First-principles data

amorphous SiO2 with 4.1 OH groups/nm², surface O atom (bonded to Si, and to C of the adsorbate; 2.1 Å below the adsorbate-free surface's top heavy atom) beside reacted butanal (inserted into a surface Si-O bond), surface concentration Γ = 0.69 nm⁻²; r2SCAN ΔSCF on r2SCAN+rVV10 geometries (remark: its lab check passed, but had no case like this; one small patch, and a learned potential made the glass; the surface is metastable, as it has a lower form; other products may be lower); O 1s BE (vs. E_vac of the adsorbate-free surface, one-point calibration to experiment) 538.21 eV; O 1s binding energy shift relative to the substrate peak 0.00 eV; initial-state term of ΔEB(O 1s) relative to the substrate line 0.16 eV; final-state contribution to the O 1s core-level shift relative to the substrate peak -0.16 eV